Simulation summary

compound; space group; case; observed; method; remark; result
Ta2W2Mo; C2/m; -; -; HSE03+SOC; -; electronic DOS in a window of about ±0.2 eV centered on the Fermi energy 0.457 states/eV per atom
Sc2Rh2TeS; P-4m2; -; -; SCAN+rVV10; doubtful: it includes the strain energy of another functional's geometry; enthalpy of mixing ΔH_mix from the F-43m end members ScRhTe and ScRhS 45.71 meV atom⁻¹
TiIn3; I4/mmm; -; -; HSE; -; minimum optical phonon frequency ω_min at the Γ point (imaginary modes negative) 79.20 cm^-1
TaW2Mo; Immm; at 4 GPa; -; EAM (force field); -; atomic volume 16 Å3/atom
InPS3Se; P1; +1.5% uniaxial strain along [001]; -; GW (G0W0 from HSE06); -; calculated electronic band gap 3.7 eV
V3Cr2W7; Immm; +2.4% biaxial strain in the (100) plane; -; HSE12s; -; calculated electronic band gap 0.0 eV
Sn3ZnSe4; Amm2; on the lattice of Cd3ZnSe4; -; PET-OMat-S (machine-learned potential); -; minimum optical phonon frequency ω_min at the Γ point (imaginary modes negative) -43.65 cm^-1
NiPdAg2O4; P2/m; -1% biaxial strain in the (001) plane; -; r²SCAN; -; "maximum first-shell Ag–neighbour separation r_max 2.172 angstrom; lattice strain Δd/d0 of the (001) planes 1.016 %"
CaTiO3; R-3; -; CaTiO3 (perovskite, Pnma): formation enthalpy = -3.4379 eV/atom (298 K); GGA-PBEsol; -; formation energy per atom -3.2 eV atom⁻¹
CuPS3; P4_2/mnm; +3.6% uniaxial strain along [001], other dimensions held; -; r²SCAN; -; "strain energy Es 7.665 meV atom⁻¹; σ_uniaxial (tensile > 0) 3.212 GPa"
NiCo3; Pm-3m; -; -; GGA-PBEsol; -; "electronic DOS in a window of about ±0.2 eV centered on the Fermi energy 1.086 states/eV per atom; average band velocity magnitude at EF 3.152 10⁵ m/s; DOS spin polarization near EF -71.27 %; maximum site-projected spin moment 1.649 Bohr magnetons"
SrTaNO2; Ima2; -; -; PET-OMAD-S (machine-learned potential); without LO-TO splitting; highest Γ-point phonon frequency 958 cm^-1
CaLaCuGa; F-43m; -; -; vdW-DF-C09; -; atomic volume 23 Å3/atom
CsRbS; P6_3/mmc; -; -; TASK; -; effective mass of electrons 0.52 m_0
Ti2ZnN; P63/mmc; +2% biaxial strain in the (0001) plane; -; DFT-LDA; -; minimum optical phonon frequency ω_min at the Γ point (imaginary modes negative) 90.65 cm^-1
Hg2Br3I; Cm; at 1 GPa; -; rVV10; -; calculated electronic band gap 1.1 eV